Computed values

Calculations on one impact of a neutral 25 eV Ar atom on bare Cu(111) surface (incident along the normal, on a line that passes 1.39 Å from Cu at the top and 1.43 Å from Cu at the top, slab at 0 K, depths below the host's highest atom, negative above it) with r²SCAN molecular dynamics (remark: one trajectory, not a mean) yield an E_kin,proj(t = 1.2 fs) of 25.03 eV, an E_kin,proj(t = 7.1 fs) of 24.96 eV, an E_kin,proj(t = 13 fs) of 24.58 eV, an E_kin,proj(t = 19.1 fs) of 23.01 eV, an E_kin,proj(t = 25.5 fs) of 17.38 eV and an E_kin,proj(t = 30.1 fs) of 9.96 eV.

With r²SCAN molecular dynamics, we obtain for one impact of a neutral 25 eV F atom on bare W(110) surface (incident along the normal, aimed at a point 0.1 Å from the highest W atom, on a line that passes 0.10 Å from W at the top and 1.48 Å from W 2.1 Å below the top, slab at 0 K, depths below the host's highest atom, negative above it) (remark: the pseudopotentials make the closest collision's repulsion too high; one trajectory, not a mean) an E_kin,proj(t = 0.5 fs) of 26.87 eV, an E_kin,proj(t = 4.3 fs) of 28.30 eV, an E_kin,proj(t = 8 fs) of 29.33 eV, an E_kin,proj(t = 12.7 fs) of 2.33 eV, an E_kin,proj(t = 13.4 fs) of 0.16 eV and an E_kin,proj(t = 18.9 fs) of 21.23 eV.

With r²SCAN molecular dynamics, we obtain for one impact of a neutral 14.3 eV Xe atom on bare Pt(111) (incident at 45° from the normal, on a line that passes 0.92 Å from Pt at the top and 1.05 Å from Pt at the top, slab at 0 K, depths below the host's highest atom, negative above it) (remark: one trajectory, not a mean) an E_kin,proj(t = 87.2 fs) of 5.71 eV, an E_kin,proj(t = 94.9 fs) of 4.59 eV, an E_kin,proj(t = 139.2 fs) of 6.50 eV, an E_kin,proj(t = 180.9 fs) of 6.67 eV, an E_kin,proj(t = 201.6 fs) of 6.64 eV and an E_kin,proj(t = 243.4 fs) of 6.57 eV.

Calculations on one impact of a neutral 50 eV Ar atom on bare Si(100), with buckled dimers (p(2×2)) (incident along the normal, on a line that passes 1.79 Å from Si at the top and 0.84 Å from Si 1.4 Å below the top, slab at 0 K, depths below the host's highest atom, negative above it) with r²SCAN molecular dynamics (remark: one trajectory, not a mean) yield an E_kin,proj(t = 0.8 fs) of 49.99 eV, an E_kin,proj(t = 5 fs) of 49.89 eV, an E_kin,proj(t = 9.2 fs) of 49.42 eV, an E_kin,proj(t = 13.4 fs) of 48.00 eV, an E_kin,proj(t = 17.8 fs) of 44.81 eV and an E_kin,proj(t = 22.3 fs) of 39.32 eV.

With r²SCAN molecular dynamics, we obtain for one impact of a neutral 25 eV H atom on fluorinated (-111)-oriented surface of monoclinic-phase HfO2 with fluorine at 18.3 atoms per square nanometre (incident along the normal, on a line that passes 1.14 Å from F 1.0 Å above the top and 1.30 Å from Hf 0.5 Å below the top, slab at 0 K, depths below the host's highest atom, negative above it) (remark: one trajectory, not a mean) an E_kin,proj(t = 42.8 fs) of 20.54 eV.

With r²SCAN molecular dynamics, we obtain for one impact of a neutral 25 eV Ar atom on Mo(110), with half a layer of O in threefold hollows (2×1) (incident along the normal, on a line that passes 0.72 Å from O 1.1 Å above the top and 0.97 Å from Mo 0.1 Å below the top, slab at 0 K, depths below the host's highest atom, negative above it) (remark: one trajectory, not a mean) an E_kin,proj(t = 1.2 fs) of 25.01 eV, an E_kin,proj(t = 7.1 fs) of 24.84 eV, an E_kin,proj(t = 13.1 fs) of 23.32 eV, an E_kin,proj(t = 19.5 fs) of 16.58 eV, an E_kin,proj(t = 29.1 fs) of 7.02 eV and an E_kin,proj(t = 36.9 fs) of 1.66 eV.

With r²SCAN molecular dynamics, we obtain for one impact of a neutral 25 eV H atom on rearranged form of amorphous SiO2 with F (incident along the normal, aimed at a point 0.1 Å from the highest Si atom, on a line that passes 0.89 Å from F 0.8 Å above the top and 0.10 Å from Si 0.4 Å below the top, slab at 0 K, depths below the host's highest atom, negative above it) (remark: one trajectory, not a mean; a learned potential made the glass) an E_kin,proj(t = 5.6 fs) of 5.56 eV, an E_kin,proj(t = 6.4 fs) of 16.53 eV, an E_kin,proj(t = 7.4 fs) of 21.62 eV, an E_kin,proj(t = 8.4 fs) of 22.54 eV, an E_kin,proj(t = 9.3 fs) of 22.78 eV and an E_kin,proj(t = 10.3 fs) of 22.81 eV.

Calculations on one impact of a neutral 14 eV Ar atom on graphite(0001) surface (incident at 45° from the normal, on a line that passes 1.47 Å from C at the top and 0.92 Å from C at the top, slab at 0 K, depths below the host's highest atom, negative above it) with r²SCAN molecular dynamics (remark: one trajectory, not a mean) yield an E_kin,proj(t = 1.3 fs) of 14.03 eV, an E_kin,proj(t = 9.2 fs) of 13.95 eV, an E_kin,proj(t = 17.2 fs) of 13.46 eV, an E_kin,proj(t = 25.4 fs) of 11.56 eV, an E_kin,proj(t = 34.8 fs) of 7.75 eV and an E_kin,proj(t = 46.1 fs) of 6.01 eV.

Calculations on one impact of a neutral 25 eV Ar atom on Si0.5Ge0.5(100)-(2×1):Cl surface with one Cl bonded to each dimer atom (incident along the normal, on a line that passes 0.53 Å from Cl 2.0 Å above the top and 1.22 Å from Ge at the top, slab at 0 K, depths below the host's highest atom, negative above it) with r²SCAN molecular dynamics (remark: one trajectory, not a mean) yield an E_kin,proj(t = 1.2 fs) of 25.01 eV, an E_kin,proj(t = 7.1 fs) of 24.93 eV, an E_kin,proj(t = 13 fs) of 24.00 eV, an E_kin,proj(t = 19.3 fs) of 18.32 eV, an E_kin,proj(t = 25.7 fs) of 6.99 eV and an E_kin,proj(t = 29.6 fs) of 4.09 eV.

With r²SCAN molecular dynamics, we obtain for one impact of a neutral 35 eV Ar atom on rearranged form of amorphous Si3N4 with NH2 and NH (incident along the normal, aimed at a point 0.1 Å from the middle of the widest gap between the top atoms, on a line that passes 1.87 Å from H 2.1 Å below the top and 0.54 Å from N 3.1 Å below the top, slab at 0 K, at the moment of the greatest force on the projectile) (remark: the total energy wasn't well conserved; one trajectory, not a mean; a learned potential made the glass) an E_kin of the projectile of 17.44 eV.

With r²SCAN molecular dynamics, we obtain for one impact of a neutral 25 eV Ar atom on bare Ru(0001) surface (incident along the normal, aimed at a point 0.1 Å from the middle of the widest gap between the top atoms, on a line that passes 1.46 Å from Ru at the top and 1.58 Å from Ru at the top, slab at 0 K, depths below the host's highest atom, negative above it) (remark: one trajectory, not a mean) an E_kin,proj(t = 35.8 fs) of 3.57 eV, an E_kin,proj(t = 66.7 fs) of 1.80 eV, an E_kin,proj(t = 86.5 fs) of 2.80 eV, an E_kin,proj(t = 103.6 fs) of 3.18 eV, an E_kin,proj(t = 120.1 fs) of 3.27 eV and an E_kin,proj(t = 136.4 fs) of 3.28 eV.